Relaxed structures from a DFT study of RuCp2 adsorbed on Al/Ru-terminated RuAl(110)

They can include metastable forms and reference structures, such as a clean host or a free molecule. Learned potentials proposed many of the starting structures, and made any amorphous part.

A slab (Al56C10H10Ru57), relaxed in rev-vdW-DF2 with the first 56 atoms held:
133
Lattice="14.6617 0 0 -4.8872 12.0953 0 0 0 27.5" pbc="T T F"
Al 3.665 0 6
Al 10.996 0 6
Ru 1.222 0.864 6
Ru 8.553 0.864 6
Al 6.109 1.728 6
Al 13.44 1.728 6
Ru 3.665 2.592 6
Ru 10.996 2.592 6
Al 1.222 3.456 6
Al 8.553 3.456 6
Ru -1.222 4.32 6
Ru 6.109 4.32 6
Al 3.665 5.184 6
Al 10.996 5.184 6
Ru 1.222 6.048 6
Ru 8.553 6.048 6
Al -1.222 6.912 6
Al 6.109 6.912 6
Ru 3.665 7.776 6
Ru 10.996 7.776 6
Al 1.222 8.639 6
Al 8.553 8.639 6
Ru -1.222 9.503 6
Ru 6.109 9.503 6
Al -3.665 10.367 6
Al 3.665 10.367 6
Ru 1.222 11.231 6
Ru 8.553 11.231 6
Al 0 0 8.116
Al 7.331 0 8.116
Ru 4.887 0.864 8.116
Ru 12.218 0.864 8.116
Al 2.444 1.728 8.116
Al 9.774 1.728 8.116
Ru 0 2.592 8.116
Ru 7.331 2.592 8.116
Al 4.887 3.456 8.116
Al 12.218 3.456 8.116
Ru 2.444 4.32 8.116
Ru 9.774 4.32 8.116
Al 0 5.184 8.116
Al 7.331 5.184 8.116
Ru -2.444 6.048 8.116
Ru 4.887 6.048 8.116
Al 2.444 6.912 8.116
Al 9.774 6.912 8.116
Ru 0 7.776 8.116
Ru 7.331 7.776 8.116
Al -2.444 8.639 8.116
Al 4.887 8.639 8.116
Ru 2.444 9.503 8.116
Ru 9.774 9.503 8.116
Al 0 10.367 8.116
Al 7.331 10.367 8.116
Ru -2.444 11.231 8.116
Ru 4.887 11.231 8.116
Al 3.665 0 10.211
Ru 1.221 0.871 10.213
Ru 8.553 0.854 10.206
Al 6.108 1.722 10.203
Al 13.43 1.722 10.236
Ru 3.667 2.592 10.211
Ru 11.005 2.59 10.207
Al 1.229 3.459 10.203
Al 8.554 3.454 10.202
Ru -1.214 4.317 10.21
Ru 6.109 4.318 10.211
Al 3.667 5.185 10.21
Al 11.001 5.184 10.203
Ru 1.222 6.047 10.212
Ru 8.553 6.047 10.211
Al -1.223 6.91 10.21
Al 6.105 6.91 10.204
Ru 3.659 7.779 10.213
Ru 10.997 7.776 10.211
Al 1.215 8.635 10.203
Al 8.553 8.64 10.204
Ru -1.223 9.504 10.211
Ru 6.098 9.503 10.206
Al -3.665 10.371 10.204
Al 3.675 10.375 10.237
Ru 1.221 11.223 10.21
Ru 8.554 11.243 10.205
Al 6.109 12.094 10.254
Al 7.355 10.336 12.248
Al -0.003 0.009 12.326
Ru 4.898 0.868 12.307
Al 2.457 1.719 12.341
Al 9.757 1.754 12.271
Ru 0.027 2.608 12.299
Ru 7.319 2.591 12.295
Al 4.88 3.462 12.339
Al 12.232 3.451 12.319
Ru 2.442 4.318 12.308
Ru 9.779 4.332 12.294
Al -0.003 5.194 12.341
Al 7.331 5.176 12.337
Ru 12.211 6.041 12.307
Ru 4.891 6.053 12.306
Al 2.445 6.901 12.342
Al 9.772 6.923 12.338
Ru 0 7.777 12.308
Ru 7.324 7.763 12.298
Al -2.438 8.632 12.338
Al 4.878 8.646 12.33
Ru 2.415 9.486 12.298
Ru 9.787 9.507 12.299
Al -0.014 10.375 12.34
Ru -2.452 11.227 12.306
Al 2.444 12.081 12.316
Ru 12.206 0.855 12.4
Ru 4.897 11.241 12.403
H 6.856 10.431 14.81
C 6.345 11.391 14.845
C 11.875 0.595 14.924
H 12.95 0.774 14.969
C 4.916 11.584 14.991
H 4.17 10.795 15.071
C 9.578 0.897 15.236
C 10.841 1.575 15.188
H 10.996 2.647 15.287
H 8.604 1.367 15.359
Ru 10.844 0.151 16.83
H 7.027 9.923 18.286
H 13.303 0.149 18.433
C 6.605 10.912 18.443
C 12.225 0.043 18.524
H 4.395 10.502 18.594
C 5.213 11.218 18.606
C 11.29 1.109 18.737
C 9.975 0.539 18.791
H 11.536 2.162 18.846
H 9.048 1.083 18.947

A slab (Al56C10H10Ru57), relaxed in rev-vdW-DF2 with the first 56 atoms held:
133
Lattice="14.6617 0 0 -4.8872 12.0953 0 0 0 27.5" pbc="T T F"
Al 3.665 0 6
Al 10.996 0 6
Ru 1.222 0.864 6
Ru 8.553 0.864 6
Al 6.109 1.728 6
Al 13.44 1.728 6
Ru 3.665 2.592 6
Ru 10.996 2.592 6
Al 1.222 3.456 6
Al 8.553 3.456 6
Ru -1.222 4.32 6
Ru 6.109 4.32 6
Al 3.665 5.184 6
Al 10.996 5.184 6
Ru 1.222 6.048 6
Ru 8.553 6.048 6
Al -1.222 6.912 6
Al 6.109 6.912 6
Ru 3.665 7.776 6
Ru 10.996 7.776 6
Al 1.222 8.639 6
Al 8.553 8.639 6
Ru -1.222 9.503 6
Ru 6.109 9.503 6
Al -3.665 10.367 6
Al 3.665 10.367 6
Ru 1.222 11.231 6
Ru 8.553 11.231 6
Al 0 0 8.116
Al 7.331 0 8.116
Ru 4.887 0.864 8.116
Ru 12.218 0.864 8.116
Al 2.444 1.728 8.116
Al 9.774 1.728 8.116
Ru 0 2.592 8.116
Ru 7.331 2.592 8.116
Al 4.887 3.456 8.116
Al 12.218 3.456 8.116
Ru 2.444 4.32 8.116
Ru 9.774 4.32 8.116
Al 0 5.184 8.116
Al 7.331 5.184 8.116
Ru -2.444 6.048 8.116
Ru 4.887 6.048 8.116
Al 2.444 6.912 8.116
Al 9.774 6.912 8.116
Ru 0 7.776 8.116
Ru 7.331 7.776 8.116
Al -2.444 8.639 8.116
Al 4.887 8.639 8.116
Ru 2.444 9.503 8.116
Ru 9.774 9.503 8.116
Al 0 10.367 8.116
Al 7.331 10.367 8.116
Ru -2.444 11.231 8.116
Ru 4.887 11.231 8.116
Ru 1.223 0.864 10.211
Ru 8.564 0.864 10.206
Al 6.109 1.728 10.203
Al 13.446 1.732 10.203
Ru 3.665 2.591 10.211
Ru 11.003 2.589 10.213
Al 1.223 3.457 10.21
Al 8.556 3.458 10.205
Ru -1.222 4.32 10.212
Ru 6.108 4.321 10.211
Al 3.66 5.183 10.204
Al 10.995 5.183 10.209
Ru 1.214 6.05 10.21
Ru 8.553 6.05 10.211
Al -1.229 6.908 10.203
Al 6.107 6.914 10.202
Ru 3.656 7.778 10.207
Ru 10.995 7.776 10.211
Al 1.232 8.646 10.236
Al 8.553 8.645 10.203
Ru -1.221 9.496 10.213
Ru 6.109 9.513 10.207
Al -3.665 10.367 10.211
Ru 1.22 11.221 10.205
Ru 8.553 11.239 10.21
Al -1.223 12.091 10.204
Al 6.1 12.088 10.236
Al 3.665 10.368 10.254
Al 7.307 0.031 12.248
Ru 4.873 0.862 12.298
Ru 12.244 0.882 12.298
Al 2.437 1.735 12.338
Al 9.781 1.724 12.328
Ru -0.001 2.59 12.308
Ru 7.337 2.603 12.299
Al 4.89 3.446 12.338
Al 12.216 3.466 12.342
Ru 2.45 4.326 12.307
Ru 9.771 4.316 12.306
Al 0.003 5.174 12.341
Al 7.331 5.19 12.337
Ru -2.442 6.05 12.308
Ru 4.884 6.037 12.295
Al 2.43 6.914 12.319
Al 9.781 6.906 12.339
Ru -0.028 7.759 12.298
Ru 7.342 7.777 12.295
Al -2.458 8.648 12.341
Al 4.905 8.616 12.272
Ru 9.764 9.5 12.307
Al 0.003 10.358 12.328
Al 7.33 10.382 12.318
Ru -2.436 11.236 12.307
Al -4.874 12.088 12.34
Ru 2.455 9.508 12.4
Ru 4.877 11.225 12.4
H 2.549 11.84 14.811
C 3.198 10.967 14.852
H 1.727 9.251 15.028
C 2.76 9.589 14.963
C 4.645 10.993 14.953
H 5.265 11.886 15.013
C 3.935 8.78 15.213
C 5.086 9.636 15.205
H 3.944 7.697 15.322
H 6.12 9.319 15.312
Ru 3.767 10.216 16.831
H 7.031 0.099 18.287
C 2.833 11.369 18.444
H 9.727 0.29 18.491
H 1.47 9.581 18.538
C 2.477 9.987 18.578
C 4.257 11.47 18.554
C 3.681 9.234 18.776
C 4.783 10.152 18.759
H 3.746 8.159 18.916
H 5.832 9.895 18.886

A slab (Al56C10H10Ru57), relaxed in rev-vdW-DF2 with the first 56 atoms held:
133
Lattice="14.6617 0 0 -4.8872 12.0953 0 0 0 27.5" pbc="T T F"
Al 3.665 0 6
Al 10.996 0 6
Ru 1.222 0.864 6
Ru 8.553 0.864 6
Al 6.109 1.728 6
Al 13.44 1.728 6
Ru 3.665 2.592 6
Ru 10.996 2.592 6
Al 1.222 3.456 6
Al 8.553 3.456 6
Ru -1.222 4.32 6
Ru 6.109 4.32 6
Al 3.665 5.184 6
Al 10.996 5.184 6
Ru 1.222 6.048 6
Ru 8.553 6.048 6
Al -1.222 6.912 6
Al 6.109 6.912 6
Ru 3.665 7.776 6
Ru 10.996 7.776 6
Al 1.222 8.639 6
Al 8.553 8.639 6
Ru -1.222 9.503 6
Ru 6.109 9.503 6
Al -3.665 10.367 6
Al 3.665 10.367 6
Ru 1.222 11.231 6
Ru 8.553 11.231 6
Al 0 0 8.116
Al 7.331 0 8.116
Ru 4.887 0.864 8.116
Ru 12.218 0.864 8.116
Al 2.444 1.728 8.116
Al 9.774 1.728 8.116
Ru 0 2.592 8.116
Ru 7.331 2.592 8.116
Al 4.887 3.456 8.116
Al 12.218 3.456 8.116
Ru 2.444 4.32 8.116
Ru 9.774 4.32 8.116
Al 0 5.184 8.116
Al 7.331 5.184 8.116
Ru -2.444 6.048 8.116
Ru 4.887 6.048 8.116
Al 2.444 6.912 8.116
Al 9.774 6.912 8.116
Ru 0 7.776 8.116
Ru 7.331 7.776 8.116
Al -2.444 8.639 8.116
Al 4.887 8.639 8.116
Ru 2.444 9.503 8.116
Ru 9.774 9.503 8.116
Al 0 10.367 8.116
Al 7.331 10.367 8.116
Ru -2.444 11.231 8.116
Ru 4.887 11.231 8.116
Al 10.996 -0.001 10.206
Ru 1.221 0.864 10.211
Ru 8.544 0.862 10.204
Al 6.116 1.732 10.235
Al 13.441 1.732 10.203
Ru 3.665 2.585 10.213
Ru 10.999 2.598 10.204
Al 1.222 3.455 10.212
Al 8.554 3.454 10.249
Ru -1.222 4.326 10.213
Ru 6.11 4.306 10.208
Al 3.667 5.178 10.202
Al 10.991 5.177 10.235
Ru 1.223 6.048 10.212
Ru 8.566 6.043 10.209
Al -1.215 6.915 10.203
Al 6.112 6.908 10.205
Ru 3.666 7.773 10.211
Ru 11.003 7.773 10.213
Al 1.225 8.641 10.21
Al 8.556 8.637 10.203
Ru -1.221 9.503 10.212
Ru 6.109 9.503 10.211
Al -3.667 10.366 10.209
Al 3.662 10.365 10.203
Ru 1.215 11.233 10.213
Ru 8.553 11.232 10.211
Al -1.228 12.091 10.203
Al 7.318 0.021 12.329
Ru 4.851 0.845 12.3
Ru 12.235 0.869 12.298
Al 2.424 1.74 12.341
Al 9.798 1.692 12.262
Ru -0.018 2.588 12.306
Al 4.895 3.44 12.333
Al 12.202 3.475 12.327
Ru 2.457 4.327 12.305
Al 0.016 5.175 12.342
Al 7.299 5.227 12.277
Ru 4.865 6.045 12.297
Ru -2.412 6.071 12.3
Al 2.432 6.925 12.339
Al 9.786 6.899 12.334
Ru -0.003 7.775 12.307
Ru 7.338 7.793 12.3
Al 4.89 8.627 12.338
Al -2.448 8.652 12.342
Ru 2.451 9.517 12.306
Ru 9.767 9.495 12.304
Al 0.004 10.357 12.343
Al 7.328 10.38 12.338
Ru -2.442 11.234 12.307
Ru 4.879 11.216 12.298
Al -4.879 12.087 12.337
Ru 7.347 2.617 12.397
Ru 9.745 4.312 12.397
H 7.775 2.128 14.344
H 10.073 3.702 14.342
C 7.853 3.191 14.703
C 9.056 4.014 14.704
C 6.902 3.815 15.586
C 8.821 5.125 15.589
H 5.894 3.456 15.777
H 9.523 5.933 15.782
C 7.493 5.01 16.106
Ru 8.689 3.256 16.723
H 11.069 1.544 16.788
H 7.011 5.715 16.779
H 8.663 0.344 17.093
C 10.256 1.899 17.417
C 8.983 1.262 17.58
C 10.266 3.086 18.221
H 11.092 3.784 18.32
C 8.202 2.055 18.481
H 7.189 1.838 18.809
C 8.994 3.184 18.878
H 8.688 3.97 19.563

A slab (Al56C10H10Ru57), relaxed in rev-vdW-DF2 with the first 56 atoms held:
133
Lattice="14.6617 0 0 -4.8872 12.0953 0 0 0 27.5" pbc="T T F"
Al 3.665 0 6
Al 10.996 0 6
Ru 1.222 0.864 6
Ru 8.553 0.864 6
Al 6.109 1.728 6
Al 13.44 1.728 6
Ru 3.665 2.592 6
Ru 10.996 2.592 6
Al 1.222 3.456 6
Al 8.553 3.456 6
Ru -1.222 4.32 6
Ru 6.109 4.32 6
Al 3.665 5.184 6
Al 10.996 5.184 6
Ru 1.222 6.048 6
Ru 8.553 6.048 6
Al -1.222 6.912 6
Al 6.109 6.912 6
Ru 3.665 7.776 6
Ru 10.996 7.776 6
Al 1.222 8.639 6
Al 8.553 8.639 6
Ru -1.222 9.503 6
Ru 6.109 9.503 6
Al -3.665 10.367 6
Al 3.665 10.367 6
Ru 1.222 11.231 6
Ru 8.553 11.231 6
Al 0 0 8.116
Al 7.331 0 8.116
Ru 4.887 0.864 8.116
Ru 12.218 0.864 8.116
Al 2.444 1.728 8.116
Al 9.774 1.728 8.116
Ru 0 2.592 8.116
Ru 7.331 2.592 8.116
Al 4.887 3.456 8.116
Al 12.218 3.456 8.116
Ru 2.444 4.32 8.116
Ru 9.774 4.32 8.116
Al 0 5.184 8.116
Al 7.331 5.184 8.116
Ru -2.444 6.048 8.116
Ru 4.887 6.048 8.116
Al 2.444 6.912 8.116
Al 9.774 6.912 8.116
Ru 0 7.776 8.116
Ru 7.331 7.776 8.116
Al -2.444 8.639 8.116
Al 4.887 8.639 8.116
Ru 2.444 9.503 8.116
Ru 9.774 9.503 8.116
Al 0 10.367 8.116
Al 7.331 10.367 8.116
Ru -2.444 11.231 8.116
Ru 4.887 11.231 8.116
Al 10.993 0.004 10.205
Ru 1.22 0.864 10.212
Ru 8.539 0.868 10.209
Al 6.114 1.733 10.234
Al 13.438 1.734 10.202
Ru 3.665 2.585 10.214
Ru 10.995 2.606 10.209
Al 1.222 3.456 10.212
Al 8.552 3.458 10.25
Ru -1.222 4.327 10.214
Ru 6.106 4.313 10.203
Al 3.664 5.18 10.202
Al 10.989 5.18 10.235
Ru 1.222 6.048 10.211
Ru 8.56 6.05 10.204
Al -1.216 6.915 10.202
Al 6.109 6.912 10.205
Ru 3.665 7.775 10.21
Ru 11.003 7.773 10.213
Al 1.223 8.641 10.209
Al 8.556 8.642 10.203
Ru -1.222 9.504 10.212
Ru 6.109 9.504 10.211
Al -3.668 10.366 10.21
Al 3.662 10.369 10.203
Ru 1.215 11.233 10.213
Ru 8.552 11.234 10.211
Al -1.228 12.092 10.203
Al 7.319 0.011 12.335
Ru 4.855 0.84 12.3
Ru 12.239 0.867 12.298
Al 2.428 1.736 12.342
Al 9.806 1.685 12.28
Ru -0.013 2.584 12.305
Al 4.905 3.437 12.329
Al 12.21 3.471 12.336
Ru 2.462 4.323 12.306
Al 0.02 5.171 12.341
Al 7.306 5.216 12.261
Ru 4.871 6.043 12.298
Ru -2.407 6.066 12.299
Al 2.435 6.919 12.337
Al 9.787 6.892 12.328
Ru -0.002 7.773 12.307
Ru 7.338 7.789 12.298
Al -2.448 8.649 12.343
Al 4.89 8.627 12.338
Ru 2.45 9.511 12.304
Ru 9.766 9.49 12.306
Al 0.004 10.354 12.342
Al 7.328 10.379 12.338
Ru -2.441 11.231 12.306
Ru 4.88 11.213 12.299
Al -4.877 12.082 12.339
Ru 7.361 2.596 12.396
Ru 9.759 4.296 12.399
H 7.034 3.159 14.306
H 9.279 4.817 14.321
C 8.063 2.888 14.686
C 9.231 3.76 14.705
C 8.312 1.812 15.609
C 10.173 3.203 15.639
H 7.638 0.98 15.8
H 11.157 3.612 15.857
C 9.613 2 16.173
Ru 8.319 3.716 16.69
H 7.75 6.594 16.739
H 5.637 4.905 16.769
H 10.098 1.336 16.884
C 7.661 5.697 17.348
C 6.542 4.802 17.364
C 6.831 3.745 18.287
C 8.645 5.195 18.262
H 6.177 2.911 18.527
H 9.606 5.653 18.48
C 8.132 3.987 18.843
H 8.636 3.37 19.581
